## BaSi₂ (barium silicide) [P6/mmm], Ca-for-Ba substitution, 1 out of 12
N12 results
density of states within about 0.4 eV of the Fermi level: 0.475 states/eV per atom

## titanium zinc nitride Ti₄ZnN₂ [Cmcm], neutral Ti vacancy defect (14-fold site), simulation box of 42 atoms
DFT-HSE06 results
density of states within about 0.4 eV of the Fermi level: 0.359 states/eV per atom